DFT results

formula  space group  method  result
C10H10N4O  P-1  r²SCAN+rVV10  field gradient Vzz (O) -13.7 ×10²¹ V/m²; field gradient's asymmetry (O) 0.85; quadrupole coupling size (O) 8.50 MHz; highest NQR line (O) 2.30 MHz
Hf1 O7 Rb2 Si2  P21/m  r2SCAN  field gradient Vzz (Hf) 7.81 ×10²¹ V/m²; field gradient's asymmetry (Hf) 0.13; quadrupole coupling size (Hf) 637 MHz; highest NQR line (Hf) 136 MHz